With DFT-r2SCAN, we obtain for a Sᵢ center in RhSi in #62 (under 1 bar each of H2S and H2, if no compound forms) (remark: not checked against measurements) a log10 of the sulfur solubility (atoms per host atom) at 100 °C of -54.9, a log10 of the sulfur solubility (atoms per host atom) at 400 °C of -31.9 and a log10 of the sulfur solubility (atoms per host atom) at 800 °C of -21.1.

With LAK on r2SCAN geometries, we obtain for InGaZnO₄:Mn (R3m, 11.1% substitution on the Zn site, [Mn] = 1.4×10²¹ cm⁻³) (crystal with Ga and Zn in separate layers, periodic array of neutral dopants, at the undoped r2SCAN lattice, no spin-orbit coupling) (remark: not checked against measurements; the valence band edge is ill-defined) a calculated centre of the lowest majority-spin Mn d defect level in the gap relative to the valence-band edge of 0.51 eV, a calculated bottom of the lowest majority-spin Mn d level in the gap (above the valence band edge) of 0.49 eV, a calculated maximum energy of the lowest majority-spin Mn d band in the gap relative to the valence band maximum of 0.54 eV, an occupation of the lowest majority-spin Mn d level in the band gap of 100 % and a share on Mn of the lowest majority-spin Mn d level in the gap of 76 %.

Calculations on CCH2CC(O)O adsorbed on Ir(100) with RPBE//rev-vdW-DF2 (remark: the same calculation in rev-vdW-DF2 missed its lab check) yield an energy of formation from CH₄(g), H₂O(g) and H₂(g) of 5.92 eV.

With HSE06-D3(BJ)//r2SCAN+rVV10, we obtain for the reaction Cl* + H* → HCl(g) (recombinative desorption) at facing atoms of two dimer rows (Ge-Cl and Sn-H) on otherwise clean Ge(001)-2×1 (2.56 nm² cell) (remark: r2SCAN+rVV10 missed its lab check on barriers) an E_act of 1.12 eV, an activation energy of the reverse reaction starting from the adsorbed products of 0.32 eV and an Ea,overall incl. desorption (largest energy increase from any state to a later one) of 1.18 eV.

Calculations on a N_O-Sn_Ga pair in beta-Ga₂O₃ (charge +1, spin 1/2, on the Ga site with 6 O at a mean 2.00 Å and the O site with 3 Ga at a mean 1.87 Å, about Cs symmetry, nucleus: O with 3 Ga at 1.84 to 1.97 Å, 2.91 Å from the atom with the most spin) with DFT-HSE06 yield a net p-electron spin within the atom's projector augmented-wave sphere of 0.025 electrons.

With HISS, we obtain for a Moᵢ center in corundum (Al₂O₃) (net spin 1 μB at charge +5 and 2 μB at charge +4) (remark: the same atoms are lower as another defect; an unsure charge correction) a ΔQ (+5/+4) of 1.02 amu^½ Å and a largest atomic displacement between the +5 and +4 charge states of 0.09 angstrom.

Calculations on the reaction H2O* → OH* + H* on Mo(321) precovered with 3.6 N(CH3)2 per nm² (1.11 nm² cell) with harmonic transition-state theory on optB88-vdW//rev-vdW-DF2 (remark: the same calculation in rev-vdW-DF2 missed its lab check on clean surfaces' barriers; any barrier to entering the layer is left out) yield a log10 of the unblocked reaction probability per gas-surface encounter at 300 °C (no blocking by the layer) of -0.3.

Calculations on a Hᵢ center in cubic BAs (net spin 0 μB at charge +1 and 1 μB at charge 0) with DD-r2SCAN yield a (+/0) defect level above the top of the valence band of 0.58 eV and a (+/0) defect level below the bottom of the conduction band of 1.30 eV.

Calculations on an In atom (bonded to 6 O; 3.99 Å from the defect) at interstitial H (charge +1; as a hydroxyl; nearest metals In at 2.3 Å, In at 2.5 Å, In at 2.8 Å, In at 2.8 Å and In at 2.8 Å) in a-InGaO (In:Ga = 2:1) with HSE06 on r2SCAN geometries (remark: such values missed their lab check, which had only other elements; a learned potential made the glass) yield a quadrupole coupling constant C_Q of ¹¹⁵In of 198 MHz.

With DFT-r2SCAN, we obtain for Ag→Ru substitution (Ag in place of Ru) at the Σ3 (111)[11̄0] symmetric tilt GB in CsCl-structure RuAl (most stable site, one solute atom per 0.62 nm²) a nearest Al neighbor distance of the Ag solute of 2.66 angstrom, a nearest Ru neighbor distance of the Ag solute of 2.91 angstrom, a net atomic charge of the Ag solute (Bader) of -0.85 e and an atomic volume of the Ag solute (Voronoi) of 14.4 Å3.

Calculations on a substrate-free layer, 2.23 nm thick, parallel to the (100) plane of TaC in #225 (10 atomic layers, 300 K, current along [011]) with PBEsol + non-self-consistent spin-orbit coupling on rescaled r2SCAN geometries (remark: not checked against measurements) yield a Sharvin conductance per unit width with EF shifted by -0.2 eV of 26.3 G₀/nm, a Sharvin conductance per unit width with EF shifted by -0.1 eV of 26.9 G₀/nm, a Sharvin conductance per unit width with EF shifted by +0.1 eV of 29.4 G₀/nm and a Sharvin conductance per unit width with EF shifted by +0.2 eV of 33.4 G₀/nm.

Calculations on Cl on O's site next to Hf on Zr's site in monoclinic ZrO2 in P21/c (charge 0, spin 1/2, on the O site with 3 Zr at a mean 2.09 Å, about C1 symmetry, nucleus: Zr with 7 O at 2.06 to 2.30 Å, 3.3 Å from the atom with the most spin) with r2SCAN on HSE06 geometries (remark: not checked against measurements) yield an e²qQ/h (⁹¹Zr) of -20.5 MHz.

With r2SCAN+rVV10//rev-vdW-DF2, we obtain for the reaction Al(N(CH3)2)F2* → Al(N(CH3)2)F* + F* on Al-terminated D023-ZrAl3(110) (remark: the same calculation in rev-vdW-DF2 missed its lab check) a barrier height from the adsorbed reactant to the transition state of 0.58 eV and a transition-state energy referenced to the vapour-phase reactant of -2.34 eV.

With LAK on r2SCAN geometries, we obtain for the P-4m2 phase of InAlP₂ in which silicon substitutes for 12.5% of the aluminum atoms (1.4×10²¹ dopants per cm³) (ordered alloy, periodic array of neutral dopants, at the undoped r2SCAN lattice, no spin-orbit coupling) (remark: the same calculation in HSE06 missed its lab check; the sampled k-points may miss some valleys) an optical effective mass of the undoped host with the same number of electrons added in a jellium background of 0.490 m₀ and an unscreened plasma frequency of the undoped host with the same number of electrons in a jellium background of 1.96 eV.

Calculations on Al on Si's site next to Ga on Si's site in diamond cubic Si in Fd-3m (net spin 1 μB at charge -1 and 0 μB at charge -2) with HISS (remark: the pair isn't bound at some charges; such values missed their lab check) yield an E_opt (vertical), electron photoionization to the conduction band from charge -2 of 0.47 eV and an Eem^vert (h⁺ capture, initial q = -2) of 0.95 eV.

Calculations on F₂ adsorbed on the clean Ni(111) surface (coverage 1.20 per nm², reacted: split into 2 × F (on Ni), 1 F-F bond opened) with vdW-DF2 yield a shortest interfacial F-Ni bond, adsorbate F to substrate Ni of 2.04 angstrom.

Calculations on Ca_ad on free-standing ML 2H-WSe₂ with rev-vdW-DF2 (remark: not checked against measurements) yield a binding energy of the free neutral atom to the sheet (positive if bound) of 0.89 eV.

Calculations on the reaction Si-O-H* + GaMe3 → Si-O-GaMe2* + CH4 (next cycle's ligand exchange; following O-H* + SiCl4 → O-SiCl3* + HCl and then O-SiCl3* + H2O → O-SiCl2(OH)* + HCl and then O-SiCl2(OH)* + H2O → O-SiCl(OH)2* + HCl and then O-SiCl(OH)2* + H2O → O-Si(OH)3* + HCl; the grafted Si is bonded to one O of the surface) on α-cristobalite SiO₂(101) with a single-silanol density of 4.9 nm⁻² (1.63 nm² cell) with transition-state theory on HSE06-D3(BJ)//r2SCAN+rVV10 with a ωB97M-V cluster correction (remark: r2SCAN+rVV10 missed its lab check on barriers) yield a log10 of the reaction rate per free site (s⁻¹) from the gas phase at 1 Torr and 100 °C of 0.2, a log10 of the reaction rate per free site (s⁻¹) from the gas phase at 1 Torr and 200 °C of 0.3, a log10 of the reaction rate per free site (s⁻¹) from the gas phase at 1 Torr and 300 °C of 0.3, a log10 of the reaction rate per free site (s⁻¹) from the gas phase at 1 Torr and 400 °C of 0.4, a base-10 log of the elementary-step rate constant, in s⁻¹, from the adsorbed initial state at 100 °C of 1.9 and a base-10 log of the elementary-step rate constant, in s⁻¹, from the adsorbed initial state at 200 °C of 4.3.

With PBEsol on r2SCAN+rVV10 geometries, we obtain for a free-standing Hf₀.₅Zr₀.₅O₂ slab (parent phase: monoclinic P21/c, orientation: (011), cation layers: 8) (Hf and Zr in alternate planes, with 1 × (O replaced by 2 Cl) on each face per 38 Å² cell) (remark: not checked against measurements) a surface energy per unit area (mean of both faces, relative to the crystal and free HCl and H2O at 0 K) of 0.48 J/m^2, an energy above the monoclinic bulk (space group P21/c), with HCl and H₂O referenced to the free molecules at 0 K of 142.1 meV per cation, an energy of the exchange reaction between the bare film and HCl, evolving H₂O, per O replaced by 2 Cl (negative if exothermic) of -2.520 eV and an absolute vacuum-level difference between the two surfaces of 0.03 eV.

With DD-RSH-CAM, we obtain for a Br_O center in tetragonal TiBaO₃ in #99 (on the 1b site with 2 Ti neighbours at a mean 2.05 Å) (remark: the perfect host is probably unstable at 0 K; this method missed its lab check) a (+/0) defect level above the top of the valence band of 3.50 eV and a (+/0) defect level below the bottom of the conduction band of 0.82 eV.

With r2SCAN+rVV10, we obtain for a bilayer of H-MoSTe (S-Mo-Te from the bottom) on H-MoSTe (Te-Mo-S from the bottom) in AbA AcA stacking (sites lettered from the bottom, anions in capitals) (remark: not checked against measurements) a stacking energy relative to AbA BaB of 74.62 meV per unit cell and an interlayer separation measured between the facing planes of atoms of 3.640 angstrom.

With DFT (LDA), we obtain for a bilayer of H-MoSeTe (Se-Mo-Te from the bottom) on H-MoSeTe (Te-Mo-Se from the bottom) midway between AbA BcB and AbA CaC stacking (sites lettered from the bottom, anions in capitals) (remark: not checked against measurements) a relative stacking energy (AbA BcB set to zero) of 24.76 meV per unit cell and an interlayer separation measured between the facing planes of atoms of 3.084 angstrom.

Calculations on an O atom (bonded to 3 In and 1 Ga; 2.69 Å from the defect) at an O vacancy (charge 0; the missing O was bonded to 1 In, 2 Ga and 1 Zn; nearest metals In at 1.6 Å, Ga at 1.6 Å, Ga at 2.7 Å, Zn at 3.1 Å and Ga at 3.2 Å) in amorphous indium gallium zinc oxide with an atomic ratio of In:Ga:Zn = 3:2:1 with DFT-r2SCAN (remark: such values missed their lab check; a learned potential made the glass; the structure isn't a minimum in HSE06) yield an electric quadrupole coupling constant C_Q of the O-17 nucleus of 1.49 MHz and an electric field gradient asymmetry parameter of 0.86.

Calculations on the reaction SiIOC(CH₃)(CHC(CH₃)(O))* ⟶ acac* + SiI* on a ScSi(010) slab terminated by Sc and Si (cell axes ordered c < a < b) (acac: acetylacetonate) with rev-vdW-DF2 (remark: not checked against measurements) yield a reaction energy with each species adsorbed separately of -0.74 eV.